crystal & system & theory & remark & gas-phase electronic contribution to the activation free energy at 25 °C [kJ mol⁻¹] & continuum solvation component of the Gibbs free energy barrier at 25 °C [kJ mol⁻¹] & zero-point energy contribution to the Gibbs free energy of activation at 25 °C [kJ mol⁻¹] & thermal contribution to the activation enthalpy (excluding zero-point energy) at 25 °C [kJ mol⁻¹] & −TΔS‡ at 25 °C [kJ mol⁻¹] \\
\hline
reaction of SiF3-OPO(OH)2 (phosphosilicate glass model cluster) with HF in water to break the Si–O bond & 3 further explicit waters, etchant at 1 mol/L, associative path & ωB97M-V/SMD//B3LYP-D4 & this method missed its lab check & 122.9 & -79.6 & -4.4 & -0.9 & 1.6 \\
water attack on cluster-modeled GeSn (GeH3-SnH3) with Ge-Sn bond rupture in aqueous solution & 3 further explicit waters, in pure water, direct path with no adduct & ωB97M-V/SMD//B3LYP-D4 & this method missed its lab check & 137.7 & -18.3 & -13.4 & 2.4 & 32.2 \\